Calculated properties

Within PBEsol on rescaled r2SCAN geometries, cleavage through a sheet of Ru on Cu sites in the (111) plane of Cu in Fm-3m (4.52 Ru per nm² or 1 per 4 primitive cells of the plane, neutral cell, cut between atomic planes 2.06 Å apart) (remark: not checked against measurements; may be of another magnetic state) is found to have a change in the rigid work of separation per Ru atom (from the pure crystal's) of 0.39 eV, a peak traction (in rigid separation, estimated at r2SCAN's peak opening) of 26.4 GPa and a relative change in the peak traction (from the pure crystal's, estimated at r2SCAN's peak opening) of 11.5 %.

Cleavage through a sheet of Ru on Pt sites in the (111) plane of Pt in Fm-3m (3.72 Ru per nm² or 1 per 4 primitive cells of the plane, neutral cell, cut between atomic planes 2.27 Å apart) was studied in PBEsol on rescaled r2SCAN geometries (remark: not checked against measurements), where its change in the rigid work of separation per Ru atom (from the pure crystal's) equals 0.61 eV, its peak traction (in rigid separation, estimated at r2SCAN's peak opening) equals 33.3 GPa and its relative change in the peak traction (from the pure crystal's, estimated at r2SCAN's peak opening) equals 8.4 %.